DFT results

MgAs₂Br₂ (R3̄m) | HSE06 with spin-orbit coupling where it matters, at 300 K | density of states effective mass for electrons mde with the HSE06 hybrid functional 2.27 mₑ
SnGe2O6 (C2/c) | r²SCAN | density ρ 5.00 g/cm^3 | energy relative to the most stable decomposition products 78 meV/atom | E_coh per atom 4.88 eV atom⁻¹
HoCuO3 (Pnma) | r2SCAN+U | volume 11.1 Å3/atom
FeNiBe2 (P4/mmm), (102) surface | r²SCAN | E_vac − EF 5.12 eV
Nb₉Bi (P4/mmm) | r²SCAN | ΔHf 0.05 eV atom⁻¹
LiRu₈N (P3m1) | r²SCAN | density ρ 10.85 g/cm^3 | energy relative to the most stable decomposition products 91 meV/atom | E_coh per atom 5.68 eV atom⁻¹ | density of states at the Fermi level 0.73 per eV per atom
BeGa₂O₄ (R3̄) | r2SCAN, Reuss's bound at 300 K | Reuss bulk modulus KR at room temperature (r2SCAN) 156.0 GPa
Ag₃Sn₂Si₃P₆ (I4̄3m), temperature: 300 | r²SCAN | four-phonon contribution to the total scattering rate of heat-carrying phonons at room temperature (BTE, r2SCAN) 14.0 %
FeSi₂ (Cmce) | Boltzmann equation in r2SCAN | off-diagonal share of the lattice thermal conductivity at room temperature from r2SCAN Boltzmann transport 3.00 % | highest-to-lowest directional ratio of lattice thermal conductivity κl at room temperature obtained by solving the BTE with r2SCAN force constants 1.02 | lattice thermal conductivity along the least conductive direction at room temperature (BTE, r2SCAN) 26.59 W/(m K) | mean relative spectral width of the phonon modes at room temperature from Boltzmann transport theory at the r²SCAN level 0.30 % | Tr(κL)/3 (r2SCAN, T = 300 K) 26.91 W/(m K); vs expt.: thermal conductivity = 12.2 W/(m K) (polycrystal, 293 K)
Sr₂Ag₂Hg₂Nb₃O₁₀ (Cmmm) | r2SCAN+rVV10 | density ρ 7.01 g/cm^3 | energy relative to the most stable decomposition products 83 meV/atom | E_coh per atom 5.57 eV atom⁻¹ | density of states at the Fermi level 0.06 per eV per atom
Au₂Hg (112) surface (Immm) | r2SCAN+rVV10 | surface energy per unit area 0.89 J/m^2
PrRe₄Si₂ (Cmmm) | r²SCAN | density ρ 12.99 g/cm^3 | energy relative to the most stable decomposition products 10 meV/atom | density of states at the Fermi level 0.60 per eV per atom
MgAl₂SiAs₄ (Pc) | r2SCANh | theoretical min. direct gap 1.99 eV | theoretical band gap including spin-orbit coupling 1.88 eV | density ρ 3.65 g/cm^3 | energy relative to the most stable decomposition products 25 meV/atom
SrTi(BO₃)₂ (R3̄) | r²SCAN | volume 11.3 Å3/atom
Ag2SiS3 (Imm2) | r2SCAN+rVV10 | density ρ 4.54 g/cm^3 | energy relative to the most stable decomposition products 48 meV/atom | E_coh per atom 3.81 eV atom⁻¹; vs expt.: Ag2SiS3 (monoclinic, P21/c): density = 4.3988 g/cm³ (calculated from X-ray cell)
Mn₂TiO₆ (P3̄1m), temperature: 300 | r2SCAN+U | relative weight of four-phonon processes in the scattering of heat-conducting phonons at room temperature (r2SCAN+U Boltzmann transport) 5.4 % | phonon mean free path at 50% cumulative lattice thermal conductivity at room temperature (BTE, r2SCAN+U) 36.2 nm
NaCuO₂ (C2/m), temperature: 300 | Boltzmann equation in PET-MAD, on a structure that the potential relaxed and DFT didn't | ratio of coherences' conductivity κC to total lattice thermal conductivity at room temperature (Boltzmann equation, machine-learned force field) 1.52 % | τ_4ph⁻¹/τ_tot⁻¹ for heat-carrying phonons at room temperature (machine-learned potential, Boltzmann equation) 14.2 % | mean free path above which phonons carry half of the heat at room temperature (Boltzmann transport, machine-learned potential) 25.0 nm | a-axis lattice thermal conductivity at room temperature (BTE, machine-learned potential) 5.95 W/(m K) | phononic thermal conductivity κph parallel to the crystallographic b axis at room temperature from the BTE with a machine learning potential (MLP) 34.92 W/(m K) | c-axis κ_lat at room temperature from Boltzmann transport with a machine-learned force field 7.87 W/(m K)
epsilon-FeSi-type NiSi | anisotropic Eliashberg theory in r2SCAN | anisotropic Migdal–Eliashberg critical temperature Tc (r²SCAN, SOC-corrected where applicable) 0.0 K
CaPd4As2 (P42/mnm) | r²SCAN | volume 17.3 Å3/atom
LaRhC₂ (P4₁) | r2SCAN+rVV10 | ΔHf -0.45 eV atom⁻¹
cubic inverse Heusler Mn₂IrGa | OFR2 | density ρ 12.12 g/cm^3 | density of states at the Fermi level 0.39 per eV per atom
TiTaSbO₆ (C2) | r²SCAN | volume 12.3 Å3/atom
Nb₂CoB₂ (P4/mbm) | r²SCAN | volume 11.3 Å3/atom
LaNi₂B₂C (213) surface (I4/mmm), without spin polarization | r²SCAN | E_vac − EF 3.20 eV